Calculated properties

r²SCAN+rVV10 run on ZnSnSiO5 (#15) finished: cell volume per atom = 12.3 Å³ per atom
DFT-r2SCAN run on CaAgSe2 (#1) finished: ρ = 5.19 g/cc, energy above the convex hull of competing phases = 40 meV atom⁻¹, E_coh = 3.68 eV per atom, total density of states (TDOS) at EF = 0.03 per eV per atom
DFT-r2SCAN run on Fe5Pd (Cmmm) finished: heat of formation = -0.02 eV per atom
DFT-r2SCAN run on Nb2Fe (I4/mmm), (110) surface finished: work function φ = 4.16 eV
DFT-r2SCAN run on AgGaS2 (#14) finished: heat of formation = -0.57 eV per atom [lab value: AgGaS2 (I-42d): formation enthalpy = -302.8 kJ/mol (298 K, EMF)]
DFT-r2SCAN run on InCrF6 (#148) finished: cell volume per atom = 13.0 Å³ per atom
r²SCAN+rVV10 run on WOI2 (#12) finished: cell volume per atom = 27.5 Å³ per atom
DFT-r2SCAN run on Ce2Al7 (#74) finished: magnetic moment per atom = 0.00 Bohr magnetons per atom
DFT-r2SCAN run on c-Zr3N4 finished: bulk modulus K = 194 GPa [lab value: bulk modulus = 219 GPa (cubic (c-Zr3N4))]
r²SCAN+rVV10 run on Rb2SrMn4P4 (R-3m) finished: ρ = 3.48 g/cc, energy above the convex hull of competing phases = 94 meV atom⁻¹, E_coh = 3.60 eV per atom, total density of states (TDOS) at EF = 0.22 per eV per atom
DFT-r2SCAN run on Cs4NaPbNS3 (#1) finished: heat of formation = -0.98 eV per atom
DFT-r2SCAN run on Mg2MnRuN4 (#1) finished: heat of formation = -0.57 eV per atom
DFT-r2SCAN run on In2C (#164) finished: heat of formation = 0.78 eV per atom
DFT-r2SCAN run on PdB (#2) finished: ρ = 8.50 g/cc, energy above the convex hull of competing phases = 104 meV atom⁻¹, E_coh = 5.25 eV per atom, total density of states (TDOS) at EF = 0.26 per eV per atom
DFT-r2SCAN run on AgGeSb2 (I-42d) finished: ρ = 5.92 g/cc, E_coh = 2.80 eV per atom, total density of states (TDOS) at EF = 0.407 per eV per atom
diffusion Monte Carlo on cohesion (with LDA's fixed nodes, against r²SCAN+rVV10) run on BAsO4 (Cc) finished: cohesive energy correction ΔE_coh from diffusion quantum Monte Carlo = -0.07 eV per atom